First-principles data

1. a shorted capacitor of polar (Pca21) Hf0.5Zr0.5O2 (001) between Ti-ended TiN(111) electrodes, 8 cation planes thick, ordered alloy, rock-salt TiN strained to fit the film, abrupt single-domain model, polarization counted from cubic fluorite, with 1/6 O added for each outermost cation at its top interface, polarized toward the top interface: r²SCAN+rVV10 (remark: not checked against measurements; sensitive to spin) out-of-plane internal field E_int in the film (positive if parallel to the polarization) -1.3 MV/cm
2. Ge (Fd-3m), N substituting for Ge at an undissociated screw dislocation, Burgers vector 1/2⟨110⟩, line along ⟨110⟩, core structure: glide set, reconstructed with a double period, one defect per 16.1 Å of line: r2SCAN (remark: this method missed its lab check in Si) defect–dislocation binding energy at EF = EV + 0.05 eV, positive for attraction 1.38 eV, defect–dislocation binding energy at EF = EV + 0.15 eV, positive for attraction 1.54 eV
3. one Nb atom on suspended single-layer 1H-WS2 with one O substituting for S on the upper side: RPBE on r²SCAN+rVV10 geometries (remark: the same calculation in r2SCAN+rVV10 missed its lab check) ΔETS for atom permeation, referenced to the gas-phase atom 1.28 eV, transition-state energy of through-layer migration, adatom on the pristine layer as reference 2.87 eV
4. HfO2:(Al,Ta) in the polar Pca2₁ phase, on 6.25% and 6.25% of cation sites respectively, (001) film at 0% biaxial strain, one quasi-random Hf28Al2Ta2O64 cell, uniform polarization reversal with oxygen crossing the cation planes, through Pbcm: LDA (remark: not checked against measurements) ΔEsw (switching barrier) 157.6 meV per formula unit, energy offset of the reversed-polarization state from the starting state, without dopant migration 2.3 meV per formula unit, ½ΔP on switching, c-axis component 72.5 μC/cm²
5. (-111) facet of monoclinic HfO2 hydroxylated to 2.3 terminal and 2.3 bridging OH sites per nm², band of the Hf-O stretch of OH bonded to Hf (one mode per cell) at the reacting site before the step O-H* + MoOCl4 → O-MoOCl3* + HCl, 1.3 nm² cell: r²SCAN+rVV10 (remark: not checked against measurements; other bonds also changed, which the equation doesn't show; less sure, as it couples to atoms that were held) IR intensity per cell with the field normal to the surface 26 km/mol
6. 4H-SiC, fluorine interstitial defect paired with vanadium incorporated on the silicon sublattice, in its lowest form at each charge: r2SCAN (remark: not checked against measurements) trap level Et − Ev (0/−) 1.26 eV, pressure coefficient of ε(0/-1) − EV 11 meV/GPa, pressure coefficient of the (0/-1) transition level relative to the conduction band, as depth below the CBM -9 meV/GPa
7. a-InGaZnO (In:Ga:Zn = 2:1:1), O atom (bonded to 1 In, 1 Ga and 1 Zn; 3.36 Å from the defect) at interstitial H (charge -1; as H on metal; nearest metals In at 1.8 Å, In at 1.9 Å, Zn at 2.7 Å, Zn at 3.0 Å and In at 3.2 Å): LAK on r²SCAN geometries (remark: such values missed their lab check; a learned potential made the glass; usually not the lowest form at this charge) C_Q(¹⁷O) 3.95 MHz
8. amorphous Ga-Zn oxide (Ga:Zn = 2:1), Ga atom (bonded to 4 O at 1.80 to 1.87 Å), defect-free, quenched sample 4: r2SCAN (remark: such values missed their lab check; a learned potential made the glass) NQCC C_Q for Ga-71 13.4 MHz, η (EFG) 0.74
9. mono-Cl-terminated Si(100)-(2×1) (one Cl bonded to each dimer atom), etch step (*O)2(*SiCl)SiCl + Cl(g) → (*O)2SiCl2 + *SiCl• (Cl• breaking the Si-Si dimer bond; O inserted in two of its back bonds), 1.18 nm² cell: HSE06-D3(BJ)//r²SCAN+rVV10 (remark: this method missed its lab check on barriers; a lower path may exist; its electronic state is in doubt; semilocal DFT tends to lower or remove radicals' barriers) reaction barrier with respect to the adsorbed reactant 0.52 eV, Eb,rev 2.34 eV
10. monoclinic ZrO2 (P21/c), interstitial N, net spin 1 μB at charge +2 and 0 μB at charge +1: HISS + one-dimensional multiphonon theory with HSE06 coupling (remark: the host also self-traps holes; depends on where the coupling is taken; such values missed their lab check badly, and real capture can be far faster) direct multiphonon hole capture cross-section at 300 K, charge state +1 2.7e-17 cm²
11. amorphous ternary oxide containing gallium and zinc in a mole ratio of 5 to 1, O atom (neighbours Ga at 1.87 Å (which has 4 O), Ga at 1.96 Å (5 O), Ga at 2.00 Å (4 O), Ga at 2.25 Å (5 O); 2.92 Å from the defect) at an O vacancy (charge +2; the missing O was bonded to 3 Ga; nearest metals Ga at 2.3 Å, Ga at 2.3 Å, Ga at 2.9 Å, Ga at 3.0 Å and Zn at 3.3 Å), 1 eV broadening, energy scale calibrated to ZnO's measured peak: LAK with a full core hole on r²SCAN geometries (remark: not checked against measurements; a learned potential made the glass; includes a lasting rearrangement of the glass) O K-edge σ_abs at peak 1 of 2 1.10 Mb, O K-edge XAS peak cross-section (peak 2 of 2) 0.75 Mb
12. HfC (Fm-3m), Si dissolved, rich limits set by the pure elements or spontaneous vacancies, ignoring other compounds: optB86b-vdW on r²SCAN geometries (remark: not checked against measurements) equilibrium Ea for interstitial diffusion from the ground-state site, Hf-rich 6.27 eV, equilibrium Ea for interstitial diffusion from the ground-state site, C-rich 4.85 eV
13. initially clean a-InGaZnO4 after O → 2 Cl exchange at 6.0 O sites per nm², removal of one surface atom as ZnCl2(g), 1.16 nm² cell: RPBE//r²SCAN+rVV10 (remark: not checked against measurements; a rebuilt layer, which a real surface needn't reach; an upper bound; one patch of a glass that a learned potential made) lowest-energy removal cost among the sites examined, any ligands taken off the surface 0.96 eV
14. GaN, Ga_i-In_Ga complex, charge +1, atom: In with 4 N at 2.10 to 2.16 Å, part of the defect: HSE06 ΔSCF on r²SCAN geometries (remark: such values missed their lab check, which had only other elements) In 3d binding energy minus that of indium substituting for gallium in charge state 0 0.59 eV
15. hydroxylated bixbyite Y2O3(111), with 3.1 bridging OH per nm², etch step *Y + *OH + HCl(g) + H2O(g) → *Y-Cl + H2O(g) + H2O(g) (HCl turning OH into H2O, with H2O as the proton's relay), 1.94 nm² cell: RPBE//r²SCAN+rVV10 (remark: not checked against measurements) E_ads of both molecules together before reaction (negative if bound) -0.23 eV, energy of reaction between the separated reactants and the separated products -0.94 eV, energy of reaction from the isolated reactants to the adsorbed products, without desorption -1.64 eV, total desorption energy of both gaseous products 0.70 eV
16. reaction Mo(PhMe)2* → Mo(cyclo[C(CH2)CHCHCHCHCH])(PhMe)* + H* on Mo(110) precovered with 9.1 O per nm², 1.75 nm² cell: r²SCAN+rVV10//rev-vdW-DF2 (remark: the same calculation in rev-vdW-DF2 missed its lab check on clean surfaces' barriers; includes a transfer of charge that depends on the cell, and is probably overstated; the barrier may be too high, as the path starts above the reactants' lowest state; the layer rearranges into a higher form than its reference, and a lower one may exist) forward barrier Ea,fwd, referenced to the adsorbed reactant 1.23 eV
17. amorphous ternary oxide containing indium and gallium in a mole ratio of 2 to 1, O atom (neighbours Ga at 1.98 Å (which has 5 O), In at 2.08 Å (5 O), In at 2.16 Å (6 O)), defect-free, quenched sample 4, 1 eV broadening, energy scale calibrated to ZnO's measured peak: r²SCAN with a full core hole (remark: not checked against measurements; a learned potential made the glass) O K-edge σ_abs at peak 1 of 2 1.01 Mb, O K-edge XAS peak cross-section (peak 2 of 2) 0.90 Mb
18. a-HfO2/a-InGa3Zn2O8 stack, O vacancy with 2 N in place of 2 O beside it (charge +6; 0.5 Å into the amorphous InGa3Zn2O8 from the interface; nearest its centre are N at 0.6 Å, N at 0.8 Å and O at 1.6 Å) in a stack: PBEsol on HSE06 geometries (remark: atoms' shifts narrowly missed their lab check; one small model of the interface; includes a wider rearrangement of the stack; an unsure alignment; atoms move off their sites; the defect has rebonded away from its first site) change in initial-state O 1s binding energy caused by the defect at one atom 3.1 Å from its centre 1.25 eV, change in initial-state Zn 2p binding energy caused by the defect at one atom 3.2 Å from its centre 0.70 eV, change in initial-state O 1s binding energy caused by the defect at one atom 3.3 Å from its centre -0.20 eV, defect-induced ΔEB(O 1s) (initial state, one atom 3.5 Å from the defect center, lower of 2 distinct values there) 0.70 eV, initial-state O 1s core-level shift (CLS) in binding energy due to the defect for a single atom at 3.5 Å from its centre (higher in value of 2 inequivalent sites there) 1.41 eV, average initial-state O 1s BE shift due to the defect for the 2 atoms in the lower-valued of 2 groups 3.6 Å from its center 0.33 eV
19. WSSe (S-W-Se upward) sliding atop WSSe (Se-W-S upward) from AbA BcB to AbA CaC stacking, at +4% biaxial strain, sites lettered from the bottom, anions in capitals: LDA (remark: not checked against measurements) monolayer C11^2D 108.0 N/m, monolayer C12^2D 21.8 N/m
20. W (Im-3m), ordered substitutional alloy with Ta occupying 1/16 of the W sites, neutral W15Ta cell of symmetry Pm-3m, in tension along [100], other stresses relaxed: r2SCAN true tensile stress at 15% strain 32.5 GPa, true tensile stress at 17.5% strain 32.7 GPa, true tensile stress at 18.8% strain 32.3 GPa, true tensile stress at 20% strain 31.2 GPa
21. ordered Hf0.5Zr0.5O2 (Pc), Si_Hf-Ga_Hf complex, polar orthorhombic phase, Hf and Zr in alternate (001) planes, charge 0, spin 1/2, about C1 symmetry, nucleus: Hf with 7 O at 2.10 to 2.27 Å, 3.61 Å from the atom with the most spin: DD-PBE0 on HSE06 geometries (remark: a lower, rearranged state exists) Voronoi atomic spin population ρ 0.000 electrons
22. a-Ga2O3, O atom (bonded to 3 Ga; 3.51 Å from the defect) at an O vacancy with one H 2.1 Å away (charge -1; as H on metal; the missing O was bonded to 3 Ga; the metals nearest to the vacant site are Ga at 1.4 Å, Ga at 1.6 Å, Ga at 2.2 Å, Ga at 3.2 Å and Ga at 3.6 Å): HSE06 on r²SCAN geometries (remark: such values missed their lab check; a learned potential made the glass; metals trap two of the electrons) C_Q(¹⁷O) 5.01 MHz
23. zircon-type HfSiO4, point defect Ce_Hf: r2SCAN shortest Ce–O separation, defect charge 0 2.22 Å, magnitude of the Ce displacement from its lattice site for defect charge 0 0.01 Å, shortest Ce–O separation, defect charge -1 2.29 Å, magnitude of the Ce displacement from its lattice site for defect charge -1 0.02 Å
24. amorphous ternary oxide containing gallium and zinc in a mole ratio of 1 to 5, O atom (bonded to 1 Ga and 3 Zn; 3.77 Å from the defect) at interstitial H (charge -1; as H on metal; nearest metals Zn at 1.5 Å, Zn at 2.0 Å, Zn at 2.7 Å, Zn at 2.8 Å and Zn at 3.0 Å): r2SCAN (remark: such values missed their lab check; a learned potential made the glass; usually not the lowest form at this charge; the sign means little, as η is near 1) C_Q(¹⁷O) -3.27 MHz, η (EFG) 1
25. wurtzite ZnO (P63mc), Pb on Zn's site, net spin 0 μB at charge +2 and 1 μB at charge +1: HSE06 (remark: such values missed their lab check) reorganisation energy λ for q = +2, starting at the q = +1 equilibrium geometry 0.89 eV, Huang–Rhys factor on the q = +2 potential energy surface, starting from the q = +1 structure 18, effective phonon frequency ħΩ for charge state +2 in the +2/+1 configuration coordinate diagram 46 meV, reorganisation energy λ for q = +1, starting at the q = +2 equilibrium geometry 0.84 eV, Huang–Rhys factor on the q = +1 potential energy surface, starting from the q = +2 structure 19, effective phonon frequency ħΩ for charge state +1 in the +2/+1 configuration coordinate diagram 40 meV
26. stibnite Sb2S3 (Pnma), Er on Sb's site, on the 4c site with 5 S neighbours at a mean 2.70 Å: r²SCAN+rVV10 with HSE06 band edges (remark: a lower state may be missing; a further charge may be stable) maximum stable charge state 2 e, lowest stable defect charge state -2 e
27. conversion of adsorbed CH3CH2OH to adsorbed CH3CHOH plus adsorbed hydrogen on Ru(0001) covered beforehand by 1.3 DMBD per nm², 1.59 nm² cell, dmbd: 2,3-dimethylbutadiene: rev-vdW-DF2 (remark: this method missed its lab check on clean surfaces' barriers) forward barrier Ea,fwd, referenced to the adsorbed reactant 0.75 eV, transition-state energy relative to the separately adsorbed products 0.90 eV
28. rutile GeO2 (P42/mnm), Pt on Ge's site, charge +1, spin 1/2, about D2h symmetry, nucleus: Ge with 6 O at 1.85 to 1.92 Å, 2.94 Å from the atom with the most spin, mean of 2 alike: HSE06 (remark: the isotropic part lacks core polarization) ⁷³Ge A-tensor principal component with the smallest absolute value 1.91 MHz, principal HFCC A(⁷³Ge), intermediate in magnitude 2.00 MHz, ⁷³Ge principal hyperfine coupling constant (largest in magnitude) 2.04 MHz
29. NiSi(010) surface step SiCl2F2(ad) → SiCl2F(ad) + F(ad) (Ni/Si-terminated, cell edges b < a < c): RPBE//rev-vdW-DF2 (remark: the path may rise further; only an estimate, as no saddle converged) transition-state level on the energy profile, with the gas-phase reactant as zero 1.28 eV
30. clean (0001)-oriented α-Al2O3 slab, top Al atom (originally bonded to 3 O) carrying 3 Cl and 2 CO (the surface has 3 H on its O atoms), 1.37 nm² cell: r²SCAN+rVV10 (remark: a state may be metastable) outward atomic displacement of Al 1.99 Å
31. the reaction CH3CH(CH3)OH* → CH3CH(CH3)O* + H* on Si/Ti-terminated Ti5Si3(0001): r²SCAN+rVV10//rev-vdW-DF2 (remark: the same calculation in rev-vdW-DF2 missed its lab check; run without spin, with rev-vdW-DF2's change with spin added; the program warned about an electronic state; the saddle is mainly another motion than the bond's breaking) forward barrier Ea,fwd, referenced to the adsorbed reactant 0.09 eV, transition-state level on the energy profile, with the gas-phase reactant as zero -1.24 eV
32. reaction Rh(EtCp)(cod)* → Rh(cyclo[C(CHCH3)CHCHCHCH])(cod)* + H* on Rh(111) precovered with 10.2 H per nm², 1.57 nm² cell, cod: 1,5-cyclooctadiene: harmonic transition-state theory on rev-vdW-DF2 (remark: this method missed its lab check on clean surfaces' barriers; may be too fast, as any rise to the separated fragments isn't counted) lg(k_fwd/s⁻¹) at 200 °C 9.9, lg(k_fwd/s⁻¹) at 300 °C 10.4, lg(k_fwd/s⁻¹) at 400 °C 10.7